Task: estimate the r2SCAN+U result for TiGeO2 (space group Pmm2).
Answer: magnetization M 0.00 μB per atom

Task: estimate the r2SCAN result for Y8MnFe4Sc2GaO24 (space group I4_1).
Answer: bulk modulus K 150 GPa

Q: What does HSE06 give for potassium permanganate (KMnO4) (space group Pnna)?
A: The calculated Eg^dir is 3.51 eV, the density is 2.43 g/cc and the energy relative to the most stable decomposition products is 240 meV per atom.
When KMnO4 (phase not stated) is measured, the density is 2.703 g/cm³ (orthorhombic).

Task: estimate the r2SCAN result for VMo2Cr (space group Fm-3m).
Answer: V/N 13.9 Å³/atom

Task: estimate the r2SCAN+rVV10 result for AgScZrTe4 (space group P2/m).
Answer: calculated VBM–CBM gap 0.00 eV

Q: What does r2SCAN+rVV10 give for LaY2P3 (space group P6_3/mcm)?
A: The magnetization M is 0.00 μB per atom.

Q: What does r2SCAN give for K3LiGe2Si2(101) (space group Pnma) (remark: may be polar)?
A: The surface energy σ is 0.34 J/m².

Q: What does r2SCAN give for LiCu5Al6Te12 (space group C2)?
A: The V/N is 27.8 Å³/atom.